{"compound": "C22H16AgN2O8S8", "space_group": "P-1", "method": "r2SCAN+rVV10", "unscreened Drude plasma energy [eV]": 0.92, "lowest bare plasma energy over all polarisations [eV]": 0.00, "lowest plasmon frequency [eV]": 0.67, "interband transition threshold [eV]": 3.09, "width of the transparency window above the plasmon [eV]": 2.42, "solar absorptance of an opaque sample [%]": 87}